Computed values

Crystal	Case	Theory	Remark	Si 2p binding energy shift with respect to the average in the interior of defect-free silicon [eV]
SiO2 on Si(001) (model 2)	Si atom (bonded to 3 O at 1.61 to 1.63 Å and 1 Si at 2.33 Å; 3.1 Å from the defect's centre; 0.6 Å into the amorphous SiO2 from the interface) at a Si dangling bond (backed by three O) (charge 0; spin moment 1 μB; 2.6 Å into the amorphous SiO2 from the interface) in a stack	HSE06 ΔSCF	atoms' shifts narrowly missed their lab check; one small model of the interface; the mean of any spin-split line; the frozen core made Si's shifts 12% too large in test molecules; includes this model's interface dipole	2.48